{"formula": "gas-phase reaction Al(NMe2)(OH)2 → Al(OH)2 + NMe2", "xc": "a collision-limit estimate on CCSD(T)//PBE0-D3(BJ)", "remark": "not checked against measurements", "upper-limit estimate of log10(k_∞ / s⁻¹) at T = 200 °C": -23.9, "upper-limit estimate of log10(k_∞ / s⁻¹) at T = 300 °C": -16.4, "upper-limit estimate of log10(k_∞ / s⁻¹) at T = 400 °C": -11.2}
{"formula": "Li2BaMg2Ge2", "sg": "R-3m", "case": "r2SCAN structure", "xc": "LAK + Boltzmann transport with a constant mean free path", "remark": "the same calculation in r2SCAN missed its lab check; its Fermi surface is small, so slight doping could change this greatly", "apparent carrier concentration from the magnitude of the mean Hall coefficient at 295 K [×10²² cm⁻³]": 0.0529, "Hall mobility at 295 K divided by the mean free path in nm [cm² V⁻¹ s⁻¹]": 2.07}
{"formula": "TaCl5 on α-cristobalite SiO2(101) with 4.9 single silanols per nm²", "case": "molecularly adsorbed at 0.61 per nm²", "xc": "RPBE-D3//r²SCAN+rVV10", "remark": "the same calculation in r2SCAN+rVV10 missed its lab check", "adsorption energy, negative when adsorption is favourable [eV]": -0.84}
{"formula": "gaseous RuI3", "case": "p = 10 Pa, p(N2) = 100 Pa", "xc": "unimolecular rate theory on ωB97M-V//PBE0-D3(BJ)", "remark": "this method missed its lab check on main-group rates; spin-orbit coupling is treated only roughly", "common logarithm of the upper bound to the total one-step unimolecular thermal decomposition rate in s⁻¹ at 100 °C": -5.8, "common logarithm of the upper bound to the total one-step unimolecular thermal decomposition rate in s⁻¹ at 200 °C": -2.4, "common logarithm of the upper bound to the total one-step unimolecular thermal decomposition rate in s⁻¹ at 300 °C": -0.2, "common logarithm of the upper bound to the total one-step unimolecular thermal decomposition rate in s⁻¹ at 400 °C": 1.2, "temperature at which the maximum estimate of the total one-step unimolecular dissociation rate reaches 0.01 s⁻¹ [°C]": 215}
{"formula": "the aqueous cleavage of the Si-O bond of Si(OSiH3)(OH)2-OSiH3 (a cluster model of SiO2) by HF with H3PO4", "case": "3 further explicit waters, etchant at 1 mol/L, its parts already together, associative path", "xc": "ωB97M-V/SMD//B3LYP-D4", "remark": "this method missed its lab check", "electronic energy of the pre-reaction complex with respect to the separated reactants [kJ mol⁻¹]": -35.9, "TS1 electronic energy relative to infinitely separated reactants (Si-F bond forming, H transferring) [kJ mol⁻¹]": -16.4, "ΔE_elec of the first intermediate (adduct) vs. separated reactants [kJ mol⁻¹]": -34.6, "TS2 electronic energy (H transfer, vs. free reactants) [kJ mol⁻¹]": -31.6, "ΔE_el(separated reactants → adduct IM2) [kJ mol⁻¹]": -35.5, "electronic energy of the third transition state (Si–O bond breaking) with respect to the separated reactants [kJ mol⁻¹]": -30.9}
{"formula": "B-O cleavage by aqueous HF2⁻ etchant in a BF2-OSi(OH)3 cluster model of BSG (borosilicate glass)", "case": "associative attack at 1 molar etchant, with 3 more water molecules included explicitly", "xc": "LC-ωPBE-D3(BJ)/SMD//B3LYP-D4", "remark": "this method missed its lab check", "free energy of the adduct intermediate relative to the isolated reactants at 25 °C [kJ mol⁻¹]": -64.8, "G(product complex) − G(separated reactants) at 25 °C [kJ mol⁻¹]": -76.4}
{"formula": "organosilicate glass (SiCOH) with one methyl group to each Si (modelled as Si22C22O33H66)", "case": "reaction Si-CH3 + H2 → Si-H + CH4 of one molecule with one Si-CH3 bond, at one 1.86 Å bond picked for a low transition state, with the attacked Si bonded to 2 O and 2 C, and the leaving C to 3 H and 1 Si at angles of 110°, 111° and 112° to the bond", "xc": "rev-vdW-DF2 on r²SCAN+rVV10 geometries", "remark": "the same calculation in r2SCAN+rVV10 missed its lab check on reaction energies; the glass is a bond-switching model", "energy change on reaction (starting from the free gas and the empty glass, by-product lost to the gas phase, negative if energetically favoured) [eV]": -0.03}
{"formula": "HfO2:Sc (6.25 cat%) in the monoclinic P21/c phase with compensating V_O on 1.56% of sites", "case": "in-plane lattice fixed to the polar phase's (111) plane at -2% biaxial strain, most stable orientation of this phase, one Hf30Sc2O63 special quasirandom structure", "xc": "r²SCAN+rVV10", "remark": "not checked against measurements; the monoclinic phase is strongly distorted", "pseudocubic short-axis length [Å]": 5.024, "intermediate pseudocubic lattice parameter [Å]": 5.134, "max(a_pc, b_pc, c_pc) [Å]": 5.322}